{"formula": "tetragonal ScNi₂B₂ (scandium nickel boride)", "sg": "I4/mmm", "xc": "r2SCAN", "density [g cm⁻³]": 6.05, "E_compound − E_competing phases [meV per atom]": 17, "cohesive energy of the solid [eV per atom]": 5.75, "total DOS at the Fermi energy [per eV per atom]": 0.60}
{"formula": "orthorhombic MgMn₂(BO₃)₂", "sg": "P2₁2₁2", "xc": "r2SCAN", "average volume per atom [Å³/atom]": 10.0}